DFT results

amorphous InGaZnO₄ cooled from the melt at 270 K/ps, O atom (bonded to 1 In and 2 Ga; 3.56 Å from the defect) at interstitial H (charge -1; as H on metal; nearest metals In at 1.8 Å, In at 2.8 Å, Zn at 3.1 Å, Ga at 3.1 Å and Zn at 3.3 Å) by LAK on r²SCAN geometries (remark: such values missed their lab check; a learned potential made the glass; usually not the lowest form at this charge) => nuclear quadrupole coupling constant C_Q of ¹⁷O 4.61 MHz
antipolar o-ZrO₂ (100) film (Pbca, freestanding, 6 cation layers thick), Miller indices referred to a 10.1 × 5.3 × 5.1 Å cell, NH substituted for O, 1 per 27 Å² surface cell on each side by r²SCAN+rVV10 (remark: not checked against measurements) => mean cation q_Bader (cation layer 1 from the surface, two-face average) 2.57 e, mean cation q_Bader (cation layer 2 from the surface, two-face average) 2.67 e, mean cation q_Bader (cation layer 3 from the surface, two-face average) 2.68 e
amorphous HfO₂ with 6.7×10¹⁴ OH/cm², reaction [C2H3O2]* + Hf(MeCp)2Me2 → Me* + [C2H3O2]Hf(MeCp)2Me* (Hf(MeCp)2Me2 = dimethylbis(methylcyclopentadienyl)hafnium) at a full inhibitor layer of acetic acid (bound by AcOH + OH* → C2H3O2* + H2O; 6.7 per nm²), simulation cell cross-section 1.19 nm² by rev-vdW-DF2//r²SCAN+rVV10 (remark: not checked against measurements; one patch of a glass that a learned potential made; other bonds change too) => energy of the adsorbed products relative to the separated reactants 1.00 eV
Li₂La₂Ge₃ in No. 63, at the r2SCAN equilibrium geometry, lattice constants ordered a < c < b by PBEsol + Boltzmann transport with a constant relaxation time (remark: the same calculation in r2SCAN missed its lab check on Hall coefficients for a constant mean free path; a component's sign depends on the scattering that is assumed; so anisotropic that a polycrystal's value can lie far from the mean) => ordinary low-field Hall coefficient R_H for B ∥ a at 295 K (negative for electrons) 0.952 ×10⁻¹⁰ m³/C, ordinary R_H at 295 K (H ∥ b, low-field limit, negative if electron-like) 25.7 ×10⁻¹⁰ m³/C, ordinary Hall coefficient R_0 in the low-field limit (T = 295 K, H ∥ c, negative for electrons) 43.7 ×10⁻¹⁰ m³/C, ordinary R_H at 295 K (low-field limit, directional average, negative if electron-like) 23.4 ×10⁻¹⁰ m³/C
surface reaction CH₂OH* → CHOH* + H* on the Ni-terminated δ-Ni₂Si(100) surface (axes b < a < c) by optB88-vdW//rev-vdW-DF2 (remark: the same calculation in rev-vdW-DF2 missed its lab check) => activation energy from the adsorbed reactant 0.63 eV
uncovered (111) face of iridium, Hf atom (in HfI3; bonded to 3 I, and to 3 Ir of the surface) of reacted HfI4 (split into HfI3 (on Ir) and I (on Ir)), coverage 0.98 × 10¹⁴ cm⁻² by PBEsol ΔSCF on r²SCAN+rVV10 geometries (remark: its lab check passed, but had no case like this; its calibration, in a metal, may not carry over; other products may be lower; less sure for a transition metal in a compound) => hafnium 4f7/2 electron binding energy below the Fermi level after calibration against a single experimental peak 15.25 eV
aqueous conversion of C2H6O7P2²⁻ (singlet, protonated at alcohol O and phosphoryl O ×2) to C2H6O7P2²⁻ (singlet, closed by a hydrogen bond from an acidic OH to another of its oxygens, protonated at alcohol O and phosphoryl O ×2), ligand, in any protonation state: 1-hydroxyethane-1,1-diphosphonate by ωB97M-V/SMD//B3LYP-D4 with 12 explicit outer waters and a learned potential's vibrations (remark: not checked against measurements; unsure by about 10 kJ/mol) => ΔG° at 25 °C 5.0 kJ/mol
Zr on W's site in free-standing monolayer 2H-WS2 by r²SCAN+rVV10 (remark: a lower bound, as the guest's own compounds aren't counted; not checked against measurements) => neutral defect formation energy under W-rich conditions, with μ_Zr referenced to hcp Zr -0.64 eV, neutral defect formation energy under S-rich conditions, with μ_Zr referenced to hcp Zr -3.19 eV
fluorinated β-Ga₂O₃(010) with 11.6×10¹⁴ F/cm², ligand transfer F* + Al(CH3)3 → CH3* + AlF(CH3)2, which hands CH3 to a top Ga atom (originally bonded to 3 F and 2 O), 1.37 nm^2 surface supercell by r²SCAN+rVV10 (remark: a ligand has nearly transferred in the adsorbed state; the surface is metastable, as it has a lower form) => zero-point energy contribution to the adsorption energy prior to reaction 0.02 eV
Ru-rich antiphase domain boundary on (2 1 0), displacement 1/2[1 -1 1], in CsCl-type RuAl by DFT-PBEsol (remark: not checked against measurements) => E_APB with the Al chemical potential fixed at its elemental value 1.605 J m⁻²
gas-phase reaction WF(OH)5 → WF(OH)4 + OH by PBE0-D3(BJ) (remark: not checked against measurements) => bond dissociation enthalpy at 298 K 330.6 kJ/mol, reaction entropy ΔS_r (298 K, 1 bar) 155 J/(mol K)
zinc-blende ZnS, vacant Zn site paired with interstitial H (Va_Zn–Hᵢ), lowest-energy structure taken separately for each charge by hybrid DFT (HSE06) (remark: not checked against measurements) => lowest eigenvalue of the elastic dipole tensor in charge state -1, with the Fermi level at the VBM (positive for lattice expansion) -3.2 eV, elastic dipole P_mid (intermediate eigenvalue, positive for outward expansion of the crystal), charge -1, E_F = VBM -1.1 eV, largest principal value of the elastic dipole tensor in charge state -1 with the Fermi level at the VBM (positive for lattice expansion) -1.1 eV
α-germanium telluride in No. 160, Cu atom occupying a Ge lattice site (CuGe), under the most favourable growth conditions for the dopant, Δμ_Cu = -0.2 eV and Δμ_Ge = 0 eV relative to the elemental phases by r²SCAN+rVV10 with HSE06 band edges + a hydrogenic model with r²SCAN's band mass (remark: not checked against measurements) => E_f(q = 0, E_F = E_VBM) 0.47 eV
breaking of the Si-O bond in a cluster model of SiO₂, Si(OH)₃-OSiH₃, on reaction with H₂PO₄⁻ in the aqueous phase, associative alternative to the lowest reaction path identified, at 1 M etchant with 3 more explicit waters by ωB97M-V/SMD//B3LYP-D4 (remark: this method missed its lab check) => ΔG‡ at 25 °C (maximum rise in G from the reactants or any prior minimum) 64.5 kJ/mol
non-crystalline Si₃N₄ with 4.3 surface NH₂ and 4.3 surface NH per square nanometer, reaction HfI4 → HfI3* + I*, simulation cell cross-section 1.16 nm² by optB88-vdW//r²SCAN+rVV10 (remark: r2SCAN+rVV10 missed its lab check on barriers; includes a surface proton's move; its edge-sharing tetrahedra may be unusually reactive; one patch of a glass that a learned potential made; the saddle may be that of another motion; the slab has a lower form) => ΔE‡ (from the adsorbed state) 1.67 eV
substitutional defect Si_W in an unsupported 2H-WSe₂ sheet one monolayer thick by hybrid DFT (HSE06) (remark: not checked against measurements) => formation energy when neutral (from diamond-structure Si and bcc W) 3.76 eV
amorphous oxide of In and Zn in the atomic ratio 1:2, O atom (bonded to 2 In and 2 Zn; 2.72 Å from the defect) at an O vacancy (charge 0; the missing O was bonded to 2 In and 2 Zn; nearest metals In at 1.5 Å, Zn at 1.9 Å, In at 2.6 Å, Zn at 3.0 Å and Zn at 3.0 Å) by DFT (r2SCAN) (remark: such values missed their lab check; a learned potential made the glass) => nuclear quadrupole coupling constant C_Q of ¹⁷O 2.12 MHz, asymmetry parameter of the nuclear quadrupole interaction 0.85
nitrided SiO2 on the polar faces of 4H-SiC, C atom (bonded to 4 Si at 1.87 to 1.94 Å; 1.4 Å into the 4H-SiC from the interface at the Si face (0001) of 4H-SiC) in a stack by hybrid DFT (HSE06) (remark: one small model of the interface) => C IAO charge (ground state) -1.07 e
Si(100)-(2×1), with one OH and one H on each dimer, and every OH on the same side of the row, surface Si atom (bonded to H and 2 Si, and to C of the adsorbate; 1.4 Å below the adsorbate-free surface's top heavy atom) beside reacted butanal (inserted into a surface Si-Si bond), coverage 0.85 per nm² by r²SCAN+rVV10 (remark: other products may be lower) => d(Si–H) 1.50 Å, shortest Si-Si bond distance 2.34 Å, maximum bond distance r_max(Si–Si) 2.36 Å, length of the Si-C bond to the adsorbed species 1.92 Å
HfZrO4 in Pc, Al on Hf's site next to a vacancy of O, polar orthorhombic phase, Hf and Zr in alternate (001) planes, charge 0, spin 1/2, on the O site with 2 Hf and 2 Zr at a mean 2.19 Å, about C1 symmetry, nucleus: Zr with 6 O at 2.03 to 2.26 Å, 3.52 Å from the atom with the most spin by PBEsol on HSE06 geometries => net spin within the atom's Voronoi cell 0.231 electrons
Cu in Fm-3m, Zr-N pair (Zr on Cu's site and interstitial N), 108-site supercell, 4.11 Å apart, sharing 1 host neighbour, N beside 6 Cu by PBEsol on rescaled r²SCAN geometries (remark: not checked against measurements; may not be converged with the k-mesh) => binding energy (positive for attraction) 0.006 eV
reaction TiF(OH)₂(g) + e⁻ → TiF(OH)⁻(g) + OH(g) by r²SCAN-D4//ωB97X-D3(BJ) (remark: not checked against measurements) => thermochemical reaction threshold ΔE(0 K) 4.63 eV
ferroelectric LiNbO3 in R3c, In on Li's site, with the pure elements as reservoirs by rev-vdW-DF2 with HSE06 band edges (remark: not checked against measurements) => formation energy (E_F = E_g/2) 0.86 eV, defect charge state q (E_F at midgap) 2 e
breaking of the Sn-O bond in a cluster model of SnO₂, Sn(OH)₃-OSn(OH)₃, on reaction with OH⁻ in the aqueous phase, explicit solvation by 6 extra waters, 1 molar etchant, hydrolytic mechanism by ωB97M-V/C-PCM//B3LYP-D4 (remark: this method missed its lab check; the change with temperature is unreliable; rough, as its top isn't a saddle; the metal has fewer neighbors than in many solids, so may react far more easily than its film; the metal may hold too few waters; ωB97M-V's barriers on metals are below measured ones; forms with a further bridge, which can be much lower, were left out) => lg(k/s⁻¹) per bond from Eyring theory at 80 °C and c(etchant) = 1 mol/L 6.9